{"formula": "Mg₃Pd₂In", "sg": "P4/mmm, #123", "xc": "DFT-r2SCAN", "hyperbolic spectral bandwidth Δ(ħω) [eV]": 0.00, "mean imaginary part of the interband dielectric function from 800 to 2500 nm": 38}
{"formula": "Zr4AsP2", "sg": "Cmcm", "xc": "DFT-r2SCAN", "hyperbolic spectral bandwidth Δ(ħω) [eV]": 0.00, "mean imaginary part of the interband dielectric function from 800 to 2500 nm": 41}
{"formula": "La₂Cu₄Zn₅", "sg": "Fmmm, #69", "xc": "DFT-r2SCAN", "hyperbolic spectral bandwidth Δ(ħω) [eV]": 0.00, "mean imaginary part of the interband dielectric function from 800 to 2500 nm": 42}
{"formula": "Mn₂Te₂Se", "sg": "R3̄m, #166", "xc": "r2SCAN+rVV10", "hyperbolic spectral bandwidth Δ(ħω) [eV]": 0.00, "mean imaginary part of the interband dielectric function from 800 to 2500 nm": 24}
{"formula": "Sr2Au2Zn", "sg": "C2/m", "xc": "DFT-r2SCAN", "hyperbolic spectral bandwidth Δ(ħω) [eV]": 0.00, "mean imaginary part of the interband dielectric function from 800 to 2500 nm": 37}
{"formula": "La₈AuAl₂", "sg": "C2/m, #12", "xc": "DFT-r2SCAN", "hyperbolic spectral bandwidth Δ(ħω) [eV]": 0.00, "mean imaginary part of the interband dielectric function from 800 to 2500 nm": 52}
{"formula": "Mg3Al", "sg": "P63/mmc", "xc": "DFT-r2SCAN", "hyperbolic spectral bandwidth Δ(ħω) [eV]": 0.00, "mean imaginary part of the interband dielectric function from 800 to 2500 nm": 69}
{"formula": "LaMg5Pt2", "sg": "Immm", "xc": "DFT-r2SCAN", "hyperbolic spectral bandwidth Δ(ħω) [eV]": 0.00, "mean imaginary part of the interband dielectric function from 800 to 2500 nm": 42}
{"formula": "In₂Sn₇", "sg": "P3̄1m, #162", "xc": "DFT-r2SCAN", "hyperbolic spectral bandwidth Δ(ħω) [eV]": 0.00, "mean imaginary part of the interband dielectric function from 800 to 2500 nm": 56}
{"formula": "MgIn₂Sn₂", "sg": "P4/mbm, #127", "xc": "DFT-r2SCAN", "hyperbolic spectral bandwidth Δ(ħω) [eV]": 0.00, "mean imaginary part of the interband dielectric function from 800 to 2500 nm": 72}
{"formula": "BaNi₂Ge", "sg": "Pmmn, #59", "xc": "DFT-r2SCAN", "hyperbolic spectral bandwidth Δ(ħω) [eV]": 0.14, "mean imaginary part of the interband dielectric function from 800 to 2500 nm": 22}
{"formula": "Sn₂SbTe", "sg": "R3̄m, #166", "xc": "r2SCAN+rVV10", "hyperbolic spectral bandwidth Δ(ħω) [eV]": 0.00, "mean imaginary part of the interband dielectric function from 800 to 2500 nm": 34}
{"formula": "Mg₄NiSb", "sg": "Immm, #71", "xc": "DFT-r2SCAN", "hyperbolic spectral bandwidth Δ(ħω) [eV]": 0.00, "mean imaginary part of the interband dielectric function from 800 to 2500 nm": 28}
{"formula": "Zn₂Ga₆Sn", "sg": "C2/m, #12", "xc": "DFT-r2SCAN", "hyperbolic spectral bandwidth Δ(ħω) [eV]": 0.00, "mean imaginary part of the interband dielectric function from 800 to 2500 nm": 88}
{"formula": "Ca3Ir2Sn4", "sg": "C2/m", "xc": "DFT-r2SCAN", "hyperbolic spectral bandwidth Δ(ħω) [eV]": 0.00, "mean imaginary part of the interband dielectric function from 800 to 2500 nm": 30}
{"formula": "La₃Ni₄Ga₇", "sg": "C2/m, #12", "xc": "DFT-r2SCAN", "hyperbolic spectral bandwidth Δ(ħω) [eV]": 0.00, "mean imaginary part of the interband dielectric function from 800 to 2500 nm": 47}